W at the Rh(111)/TiN(111) coincidence interface with N-terminated TiN, one solute atom per 1.00 nm², matched at 16:13 surface cells, rotated by 13.9°, TiN strained by -0.4% and -0.4% | DFT-r2SCAN (remark: this method missed its lab check; an idealized interface, with no sites tried inside the TiN; the host has moments that may be an artifact) | Rice-Wang change in cleavage work per impurity atom (negative when embrittling), impurity left on the Rh side of the cleaved interface 0.02 eV | change in work of separation per unit area (solute on the Rh fracture surface) 0.00 J/m^2
Si at the (11-23)[1-100] symmetric tilt grain boundary in hcp Ru, one solute atom per 0.83 nm² | DFT-r2SCAN (remark: only its sign was checked against measurements; the host has moments that may be an artifact) | change in Griffith work of interfacial separation per solute atom (Rice-Wang, negative if embrittling), solute at the energetically preferred site on either fracture surface -0.88 eV | ΔW$_{sep}$ per unit area with the solute on its preferred fracture surface, at the most stable site -0.17 J/m^2
B segregated at the Σ9 (221)[1$\bar{1}$0] symmetric tilt grain boundary in fcc Cu, one solute atom per 0.77 nm² | RPBE (remark: only its sign in r2SCAN was checked against measurements) | change in Griffith work of interfacial separation per solute atom (Rice-Wang, negative if embrittling), solute kept at the site where cleavage finds it 0.68 eV
S at the Σ3 (112)[1-10] symmetric tilt grain boundary in fcc Ir, one solute atom per 0.72 nm² | DFT-r2SCAN (remark: only its sign was checked against measurements) | change in Griffith work of interfacial separation per solute atom (Rice-Wang, negative if embrittling), solute kept at the site where cleavage finds it -2.54 eV | change in work of separation per unit area (solute left in its as-cleaved position) -0.56 J/m^2
Pd impurity at the bcc-Mo Σ13(510)[001] STGB, one solute atom per 0.76 nm² | DFT-PBEsol (remark: only its sign in r2SCAN was checked against measurements) | change in Griffith work of interfacial separation per solute atom (Rice-Wang, negative if embrittling), solute at the energetically preferred site on either fracture surface -1.20 eV
Ni-substituting W at the [001] symmetric tilt Σ5 (310) grain boundary in CsCl-type NiAl, one solute atom per 0.78 nm² | RPBE (remark: not checked against measurements) | change in Griffith work of interfacial separation per solute atom (Rice-Wang, negative if embrittling), solute kept at the site where cleavage finds it 1.26 eV
fluorine at the coincidence-lattice interface of copper (111) with the tantalum-terminated (0001) face of WC-type TaN, one solute atom per 0.66 nm², matched at 4:3 surface cells, rotated by 30°, TaN strained by -0.6% and -0.6% | DFT-r2SCAN (remark: this method missed its lab check; an idealized interface, with no sites tried inside the TaN; the two sides sheared, so it depends on the coverage; the host has moments that may be an artifact; the conductor would break within itself first) | ΔW$_{sep}$ per solute atom (Rice-Wang), solute on the TaN fracture surface, negative for embrittlement -3.68 eV | change in Griffith work of interfacial separation due to the solute, per unit area, solute on the TaN free surface after cleavage -0.89 J/m^2
(113) twin boundary of C54 TiSi$_2$ with an interstitial O atom, one solute atom per 0.72 nm², with a the shortest axis and c the longest | RPBE (remark: not checked against measurements; the fracture surfaces are metastable) | change in Griffith work of interfacial separation per solute atom (Rice-Wang, negative if embrittling), solute at the energetically preferred site on either fracture surface -1.73 eV